DFT results

ScZn12 (space group No. 139), r2SCAN structure | LAK | Fermi velocity averaged over the Fermi surface 10.6 ×10⁵ m/s
BaMg2Pb2 (space group P4/nmm), r2SCAN structure | HSE06 | Fermi velocity averaged over the Fermi surface 12.3 ×10⁵ m/s
Sr2Rh5B4 (space group No. 69), r2SCAN structure, axes a < b < c | r²SCAN | Fermi velocity averaged over the Fermi surface 4.31 ×10⁵ m/s
YCoGa5 (space group No. 123), r2SCAN structure | PBEsol | Fermi velocity averaged over the Fermi surface 7.48 ×10⁵ m/s
SrPt3Al2 (space group No. 191), r2SCAN structure | PBEsol | Fermi velocity averaged over the Fermi surface 9.75 ×10⁵ m/s
BaPtSi (space group No. 198), r2SCAN structure | r²SCAN + SOC | Fermi velocity averaged over the Fermi surface 4.91 ×10⁵ m/s
Hf2Ga (space group No. 140), r2SCAN structure | r²SCAN + SOC | Fermi velocity averaged over the Fermi surface 4.15 ×10⁵ m/s
Ca3Au (space group No. 62), r2SCAN structure, axes c < a < b | PBEsol | Fermi velocity averaged over the Fermi surface 3.36 ×10⁵ m/s